DFT results

## LiYPtPb in F-43m
r2SCAN meta-GGA results
volume: 19.6 Å³/atom

## MgAuZn2Se4 in I-42m, +1.2% biaxial strain in the (001) plane
DFT-LDA results
density of states within about 0.2 eV of the Fermi level: 0.633 states/eV per atom

## Zn₂HfO₄ in C2/m, monoclinic, +1% biaxial strain in the (010) plane
MACE-MPA-0+D3(BJ) (machine-learned potential) results
energy relative to the unstrained cell: 1.761 meV/atom
mean in-plane stress, positive in tension: 2.216 GPa

## V₄As₂CN in P-3m1, trigonal
PET-OMAD-S (machine-learned potential) results
volume: 11.5 Å³/atom

## SiTe in Cmc21
HSEsol results
computed smallest direct gap: 1.035 eV

## PtAl7 in P2/m
HSE06 hybrid DFT results
remark: without LO-TO splitting
highest zone-center phonon frequency: 360 cm-1

## PbHg₃TeSe₃ in Cm, monoclinic
DFT (PBEsol) results
remark: doubtful
mean electronic relative permittivity: 13.59
long-wavelength refractive index (mean over directions): 3.686

## Pd₅Sn in R32, rhombohedral
r2SCAN meta-GGA results
formation energy: -0.35 eV/atom

## La₂Pt₄ZnAg₃ in C222, orthorhombic, -1% biaxial strain in the (100) plane
DFT (PBEsol) results
lowest optical phonon at the zone centre (negative if imaginary): 35.42 cm⁻¹

## In₄BAs₅ in R3m, rhombohedral
DFT (PBEsol) results
elastic Debye temperature: 233.8 K

## AlB2-type VB₂, -1.5% uniaxial strain along [0001]
rSCAN results
density of states within about 0.2 eV of the Fermi level: 0.375 states/eV per atom
mean Fermi velocity: 5.282 10⁵ m/s

## NbMo5 in P2/m
MS-B86bl results
density of states within about 0.4 eV of the Fermi level: 0.536 states/eV per atom

## Fr₂CuF₅ in P4/mmm, tetragonal
MVS results
net magnetic moment: 0.22 μB/atom

## MgCd₂Te₃ in Cmc2₁, orthorhombic, -2.25% uniaxial strain along [001]
TM results
volume: 33.7 Å³/atom

## InGa₂AlO₆ in R-3, rhombohedral, +1.5% biaxial strain in the (0001) plane, other dimensions held
r2SCAN meta-GGA results
remark: without LO-TO splitting
highest zone-center phonon frequency: 668 cm-1

## In₂Al₅P₃As₄ in R3m, rhombohedral
DFT (PBEsol) results
formation energy: -0.38 eV/atom